Computed values

## BaSrPd2P2 (P-3m1, #164)
LDA results
average volume per atom: 22.0 Å^3/atom